Simulation summary

[r2SCAN] La2Cu2GeSi in P-6m2: ΔHf = -0.7 eV/atom
[r2SCAN] YCuAl3 in I4mm: Y 4d PDOS per atom integrated over occupied states = 2.2, Y 4d-band center vs. EF (occupied states) = -2.16 eV, Cu 3d PDOS per atom integrated over occupied states = 9.7, Cu 3d-band center vs. EF (occupied states) = -3.92 eV, Al 3p PDOS per atom integrated over occupied states = 2.3, Al 3p-band center vs. EF (occupied states) = -3.27 eV
[HSE06] BaAu2GeSe2S2 in C2: theoretical smallest valence-to-conduction band separation at the same k-point = 1.42 eV, theoretical band gap including spin-orbit coupling = 1.38 eV, theoretical minimum direct band gap with spin-orbit coupling = 1.38 eV
[r2SCAN] Mn2Pd4AlSn in R-3m: N(EF) = 0.33 per eV per atom